Computed values

clean TiN(100), tricarbonyl(trimethylenemethane)ruthenium adsorbed on a full inhibitor layer of dichlorodimethylsilane (bound by SiMe2Cl2 → SiC2H6Cl* + Cl*; 1.7 per nm²), less one molecule per cell,, 1.78 nm² surface unit cell by rev-vdW-DF2//r2SCAN+rVV10 (remark: not checked against measurements; its electronic state is in doubt) => molecular adsorption energy (negative if bound) -0.90 eV
amorphous HfO2 surface with an OH density of 6.7 nm⁻², reaction O-[C8H11O2Si]* + HfCp(NMe2)3 → O-Hf(C5H5)(NMe2)2* + [C8H11O2Si]NMe2* (HfCp(NMe2)3 = (cyclopentadienyl)tris(dimethylamido)hafnium) at a full inhibitor layer of trimethoxy(phenyl)silane (bound by SiPh(OMe)3 + H* → SiC8H11O2* + CH4O; 2.5 per nm²), less one molecule per cell,, at a gas pressure of 10 Pa, in a 1.19 nm² simulation cell by transition-state theory on HSE06-D3(BJ)//r2SCAN+rVV10 (remark: not checked against measurements; an unconfirmed saddle; one patch of a glass that a learned potential made; other bonds change too; the reference layer relaxed to a lower form; with estimated vibrations) => log10 of the rate constant of the reaction from the adsorbed state in s⁻¹ (250 °C) -11.6
clean Cu(111), reaction [C9H16N2]* + Ru(tmm)(CO)3 → [C9H16N2]Ru(tmm)(CO)2* + CO (Ru(tmm)(CO)3 = tricarbonyl(trimethylenemethane)ruthenium) at a full inhibitor layer of 1,3-diisopropylimidazol-2-ylidene (bound by IiPr → IiPr*; 1.3 per nm²), 1.48 nm² surface unit cell by rev-vdW-DF2//r2SCAN+rVV10 (remark: not checked against measurements; from a constrained structure, not a true saddle) => transition-state energy (relative to the separated reactants) 3.55 eV, activation barrier (from the adsorbed state) 3.95 eV
Si(100)-(2×1), with one H on each dimer atom, carrying the product of Si-H* + MoO2Cl2 → Si-MoO2Cl* + HCl (with one of its O inserted into a bond of the surface), reaction MoOCl(μ-O)* + H2 → MoHCl(OH)(μ-O)*, at a gas pressure of 10 Pa, in a 1.18 nm² simulation cell by transition-state theory on r2SCAN+rVV10 (remark: not checked against measurements; a barrierless path may exist; a spin crossing wasn't calculated; its electronic state is in doubt; the path runs on past a lower product; the path was followed in a higher electronic state; the precursor's own reaction is doubtful) => log10 of the reverse rate constant in s⁻¹ (250 °C) 1.5
β-Si3N4(0001) with 6.0 OH and 6.0 NH per nm², carrying the product of O-H* + Mo(NtBu)2(NMe2)2 → O-Mo(NtBu)2(NMe2)* + HNMe2, reaction Mo(NtBu)2(NMe2)* + H2 → MoH(NtBu)2* + HNMe2, 1.50 nm² cell by optB88-vdW//r2SCAN+rVV10 (remark: not checked against measurements; the adsorbed and transition states count from slightly different forms of the surface; the precursor's own reaction is doubtful; the reference surface relaxed to a lower form; the slab has a lower form) => activation barrier (from the adsorbed state) 1.55 eV
clean Ru(0001), bis(cyclopentadienyl)dimethylhafnium adsorbed on a full inhibitor layer of trimethoxy(propyl)silane (bound by Si(nPr)(OMe)3 → SiC6H15O3* + ½ H2; 1.9 per nm²), 1.57 nm² surface unit cell by r2SCAN+rVV10 => shortest distance from the molecule's H to an inhibitor's H 2.18 Å, height of the precursor's Hf above the undisturbed layer's top heavy atom 2.1 Å, net Bader charge of the adsorbed molecule 0.01 e
AlN(0001), with NH2 on three in four of the top Al atoms and NH3 on the rest, carrying the product of Ru(PhEt)(Et-chd) → Ru(PhEt)* + Et-chd, reaction Ru(PhEt)* + H2 → RuH(PhEt·H)*, 1.00 nm² surface unit cell by r2SCAN+rVV10 (remark: a structure isn't fully relaxed; the polar slab has an unscreened field; the precursor's own reaction is doubtful) => Bader charge of the reacting Ru atom at the transition state 0.45 e, Bader charge of the reacting C atom at the transition state -0.03 e
hydroxylated hexagonal La2O3(0001), with 10.0 OH per nm², reaction O-H* + MoF6 → O-MoF5* + HF (with that O pulled off the surface in the product's settled form), 1.20 nm² cell by r2SCAN+rVV10 (remark: an unconfirmed saddle; the slab has a lower form; the surface has many forms, and lower ones may exist) => lower bound on the transition state's imaginary frequency 85 cm-1
amorphous SiO2 surface with an OH density of 4.1 nm⁻², reaction C4H7O2* + H2 → nPrCOOH + H* at a full inhibitor layer of butanoic acid (bound by nPrCOOH + OH* → C4H7O2* + H2O; 3.4 per nm²), 1.45 nm² surface unit cell by r2SCAN+rVV10 (remark: one patch of a glass that a learned potential made; the saddle covers only part of the step; the slab has a lower form) => H-O distance at the transition state (a bond that the reaction forms) 1.20 Å, H-Si distance at the transition state (a bond that the reaction forms) 1.67 Å, H-H distance at the transition state (a bond that the reaction breaks) 1.01 Å, O-Si distance at the transition state (a bond that the reaction breaks) 1.76 Å, lower bound on the transition state's imaginary frequency 672 cm-1, zero-point correction to the transition-state energy (relative to the separated reactants) 0.17 eV
bare Ru(0001) versus hydroxylated hexagonal La2O3(0001), with 10.0 OH per nm², initial uptake of RuO4 with no inhibitor, 10 Pa precursor partial pressure by transition-state theory on optB88-vdW//r2SCAN+rVV10 (no better than guessing on published processes) (remark: r2SCAN+rVV10 missed its lab check on sticking probabilities; first steps on ideal surfaces, not a film's selectivity; the limits are for a further step that takes 1 s or no time; the slab has a lower form; this approach missed its lab check on selectivity; uptake on Ru(0001) may be too high) => lower limit of log10 of the uptake rate on Ru(0001) over that on La2O3 (150 °C) 0.1, lower limit of log10 of the uptake rate on Ru(0001) over that on La2O3 (250 °C) 0.5, lower limit of log10 of the uptake rate on Ru(0001) over that on La2O3 (350 °C) 1.1, upper limit of log10 of the uptake rate on Ru(0001) over that on La2O3 (150 °C) 8.5, upper limit of log10 of the uptake rate on Ru(0001) over that on La2O3 (250 °C) 10.2, upper limit of log10 of the uptake rate on Ru(0001) over that on La2O3 (350 °C) 11.4
wurtzite-type CoO(0001) surface with a bridging OH coverage of 5.7 nm⁻² (model of the native oxide of Co), reaction O-H* + MoO2Cl2 → O-MoO2Cl* + HCl at a full inhibitor layer of butanethiol (bound by BuSH + OH* → C4H9S* + H2O; 5.7 per nm²), less one molecule per cell,, 1.40 nm² surface unit cell by optB88-vdW//r2SCAN+rVV10 (remark: not checked against measurements; from a constrained structure, not a true saddle; its electronic state is in doubt; the top may be a constrained point on the way into the layer; this method nearly closes the oxide's gap) => transition-state energy (relative to the separated reactants) -0.52 eV, shift of the transition-state energy by the inhibitor (inhibited less uninhibited surface, each at its best site) 0.91 eV
pristine cubic TaN(100), distorted, HfCl4 adsorbed, 1.54 nm² surface unit cell by rev-vdW-DF2//r2SCAN+rVV10 (remark: not checked against measurements; its electronic state is in doubt; the ideal slab's distortion is peculiar to this cell) => molecular adsorption energy (negative if bound) -3.62 eV
clean W(110), reaction MoCl5 → MoCl4* + Cl* at a full inhibitor layer of CF3C2H4SH (bound by CF3C2H4SH → C3H4SF3* + ½ H2; 6.1 per nm²), at a gas pressure of 10 Pa, in a 1.48 nm² simulation cell by transition-state theory on optB88-vdW//r2SCAN+rVV10 (remark: not checked against measurements; an inhibitor lifts off the surface, over an unknown barrier; from a constrained structure, not a true saddle; includes a rearrangement of the surface; the inhibitors move aside, over an unknown barrier; the top may be a constrained point on the way into the layer; with estimated vibrations) => Arrhenius activation energy of the reaction from the adsorbed state (400 °C) 3.79 eV, log10 of the rate constant of the reaction from the adsorbed state in s⁻¹ (400 °C) -16.6, log10 of the reaction probability per collision (400 °C) -31.1
clean NiAl(110), reaction MoF6 → MoF5* + F*, at a gas pressure of 10 Pa, in a 0.92 nm² simulation cell by transition-state theory on optB88-vdW//r2SCAN+rVV10 (remark: r2SCAN+rVV10 missed its lab check on sticking probabilities; a higher saddle may lie on the way; a lower path may exist; other bonds change too; the adsorbed molecule has a nearly broken bond) => Arrhenius activation energy of the reaction from the adsorbed state (250 °C) 0.03 eV, log10 of the rate constant of the reaction from the adsorbed state in s⁻¹ (250 °C) 12.7
clean Co(0001), reaction Hf(NMe2)4 → Hf(NMe2)3* + NMe2* (Hf(NMe2)4 = tetrakis(dimethylamido)hafnium) at a full inhibitor layer of butanal (bound by butanal → C4H7O* + ½ H2; 6.1 per nm²), at a gas pressure of 10 Pa, in a 1.47 nm² simulation cell by transition-state theory on optB88-vdW//r2SCAN+rVV10 (remark: not checked against measurements; a structure isn't fully relaxed; from a constrained structure, not a true saddle; with estimated vibrations) => log10 of the rate constant of the reaction from the adsorbed state in s⁻¹ (250 °C) -48.3
disordered RuO2 layer with 3.8 OH per nm² on Ru(0001), modelling ruthenium's native oxide, vs. non-crystalline SiO2 with 4.1 OH per nm², initial uptake of bis(cyclopentadienyl)ruthenium with no inhibitor, 10 Pa precursor partial pressure by transition-state theory on r2SCAN+rVV10 (no better than guessing on published processes) (remark: this method missed its lab check on sticking probabilities; first steps on ideal surfaces, not a film's selectivity; one patch of a glass that a learned potential made; the slab has a lower form; this approach missed its lab check on selectivity) => log10 of the uptake rate on oxidised Ru over that on SiO2 (150 °C) 8.8, log10 of the uptake rate on oxidised Ru over that on SiO2 (250 °C) 6.3, log10 of the uptake rate on oxidised Ru over that on SiO2 (350 °C) 4.7
native oxide of molybdenum, modeled as amorphous MoO3 with 4.1 OH per nm², MoCl5 adsorbed on a full inhibitor layer of acetic acid (bound by AcOH + OH* → C2H3O2* + H2O; 4.1 per nm²), less one molecule per cell,, at a gas pressure of 10 Pa, in a 1.46 nm² simulation cell by transition-state theory on optB88-vdW//r2SCAN+rVV10 (remark: not checked against measurements; a structure isn't fully relaxed; one patch of a glass that a learned potential made; the reference layer relaxed to a lower form; with estimated vibrations) => log10 of the equilibrium fractional coverage by the intact molecule, ignoring reactions (400 °C) -6.2
hydrogen-passivated Si0.5Ge0.5(100)-(2×1) surface with a single H on every dimer atom, reaction Ge-H* + Si3H8 → Ge-SiH2(SiH3)* + SiH4, at a gas pressure of 10 Pa, in a 1.22 nm² simulation cell by transition-state theory on optB88-vdW//r2SCAN+rVV10 (remark: r2SCAN+rVV10 missed its lab check on sticking probabilities; one random arrangement of the alloy; with estimated vibrations) => log10 of the net rate per site in s⁻¹, ignoring competing reactions (150 °C) -16.4, log10 of the net rate per site in s⁻¹, ignoring competing reactions (250 °C) -13.3, log10 of the net rate per site in s⁻¹, ignoring competing reactions (350 °C) -11.2, log10 of the net rate per site in s⁻¹, ignoring competing reactions (450 °C) -9.7
Cu2O(100) with 5.6 bridging OH per nm² (a model of copper's native oxide), carrying the product of Mo(cht)(CO)3 → Mo(cht)(CO)2* + CO, reaction Mo(cht)(CO)2* + H2 → Mo(cht)(CO)(H2)* + CO, 1.43 nm² surface unit cell by r2SCAN+rVV10 (remark: not checked against measurements; an unconfirmed saddle) => transition-state energy (relative to the separated reactants) 1.02 eV
clean Mo(110), MoO2Br2 adsorbed on a full inhibitor layer of butanethiol (bound by BuSH → C4H9S* + ½ H2; 5.9 per nm²), 1.54 nm² surface unit cell by r2SCAN+rVV10 (remark: not checked against measurements; it binds more strongly between the inhibitors; the adsorbed precursor is ionized, so this holds only at about one per cell) => molecular adsorption energy (negative if bound) -0.83 eV
rutile SnO2(110) bearing 4.7 on-top (terminal) OH and 4.7 bridging OH per square nanometre, (cyclopentadienyl)tris(dimethylamido)hafnium adsorbed, 1.29 nm² surface unit cell by transition-state theory on rev-vdW-DF2//r2SCAN+rVV10 (remark: not checked against measurements; an electron probably moves on adsorption; sensitive to the slab's thickness) => Arrhenius activation energy of molecular desorption (250 °C) 0.73 eV, log10 of the rate constant of molecular desorption in s⁻¹ (150 °C) 10.3, log10 of the rate constant of molecular desorption in s⁻¹ (250 °C) 12.0, log10 of the rate constant of molecular desorption in s⁻¹ (350 °C) 13.1
bare TiSi2 (C54) (001), MoCl5 adsorbed on a full inhibitor layer of ethanol (bound by EtOH → C2H5O* + H*; 5.1 per nm²), less one molecule per cell,, 1.57 nm² surface unit cell by rev-vdW-DF2//r2SCAN+rVV10 (remark: not checked against measurements; the slab has a lower form) => molecular adsorption energy (negative if bound) -2.19 eV
(0001)-oriented wurtzite ZnO with a hydroxyl-terminated surface carrying 5.6 bridged OH groups/nm², reaction Hf(NEtMe)4 → Hf(NEtMe)3* + NEtMe* (with further changes of bonds; Hf(NEtMe)4 = tetrakis(ethylmethylamido)hafnium), at a gas pressure of 10 Pa, in a 1.08 nm² simulation cell by transition-state theory on HSE06-D3(BJ)//r2SCAN+rVV10 (remark: r2SCAN+rVV10 missed its lab check on sticking probabilities; crowded by its periodic images; includes a rearrangement of the surface; other bonds change too; the polar slab has an unscreened field) => log10 of the net rate per site in s⁻¹, ignoring competing reactions (150 °C) 4.1, log10 of the net rate per site in s⁻¹, ignoring competing reactions (250 °C) 4.0, log10 of the net rate per site in s⁻¹, ignoring competing reactions (350 °C) 4.0, log10 of the net rate per site in s⁻¹, ignoring competing reactions (450 °C) 3.8